calcium cyanamide (CaCN2) in No. 166, neutral carbon monovacancy (V_C), 52-atom cell, μi = μi(pure element) by SevenNet-l3i5 (machine-learned potential) → energy of formation 2.25 eV
AgAlCu, thin (100)-oriented layer, thickness ~8 Å, Ir replacing the outermost Ag atoms by r2SCAN → E_vac − EF 4.50 eV
ordered BaI1.25Cl0.75 in No. 6 by PBEsol → hole effective mass mh* harmonically averaged over directions 0.956 m_0
ordered Hf0.5Ti0.5N in No. 187 by MACE-MPA-0 (machine-learned potential) → bulk elastic modulus 261 GPa